Simulation summary

With LAK on r²SCAN geometries, we obtain for a Zn atom (bonded to 4 O at 1.93 to 2.03 Å) in amorphous Ga-Zn oxide (Ga:Zn = 1:5) (defect-free, quenched sample 7) (remark: such values missed their lab check; a learned potential made the glass) a QCC C_Q for Zn-67 of 14.6 MHz.

Calculations on a Zn atom (bonded to 4 O at 1.91 to 2.07 Å) in amorphous In-Zn oxide (In:Zn = 1:2) (defect-free, quenched sample 4) with LAK on r²SCAN geometries (remark: such values missed their lab check; a learned potential made the glass) yield a QCC C_Q for Zn-67 of -19.9 MHz.